First-principles data

Calculations on a Te atom occupying an I lattice site (Te$_\text{I}$) in beta-CuI in #164 (1/18 substitution) with B3LYP yield a net magnetic moment of the simulation cell (spin only) of 1 Bohr magnetons and a largest on-site spin moment of 0.276 Bohr magnetons. With N12, we obtain for a neutral Mg-site vacancy (V$_\text{Mg}$) in Cd$_{2}$HgMgTe$_{4}$ in #156 (simulation box of 32 atoms) (remark: doubtful) a net magnetic moment of the simulation cell (spin only) of 0.216 Bohr magnetons and a largest on-site spin moment of 0.023 Bohr magnetons. With GAM, we obtain for a Mo atom occupying a Ti lattice site (Mo$_\text{Ti}$) in tetragonal O$_{4}$TiZn$_{2}$ (1/4 substitution) a net magnetic moment of the simulation cell (spin only) of 1.999 Bohr magnetons and a largest on-site spin moment of 1.699 Bohr magnetons. With DFT-PBEsol, we obtain for a neutral Sc-site vacancy (V$_\text{Sc}$) in Mg$_{2}$O$_{6}$ScTa in #146 (simulation box of 40 atoms) a net magnetic moment of the simulation cell (spin only) of 3 Bohr magnetons and a largest on-site spin moment of 0.580 Bohr magnetons.